Computed values

We ran LAK on CaPt4P2 (calcium platinum phosphide) (P42/mnm) and found that its density of states within about 0.4 eV of the Fermi level is 0.432 states/eV per atom.